Calculated properties

* Al3Fe4 (No. 139), under uniaxial strain of +4.5% in the [001] direction: PBEsol lowest optical-branch frequency at the BZ center (negative for an imaginary mode) 118.3 1/cm
* Sn3S4Se2 (C2/m), -1.5% uniaxial strain along [010]: LDA E_strain 1.885 meV per atom, longitudinal stress in uniaxial tension (+) or compression (−) -1.790 GPa
* AsNi5Si (No. 123), [001] axis strained by +1%, remaining dimensions unchanged: LDA N(E) within ~0.2 eV of E_F 0.569 states/eV per atom
* BaMgSi (No. 129): MACE-MPA-0 (machine-learned potential) heat of formation -0.39 eV/atom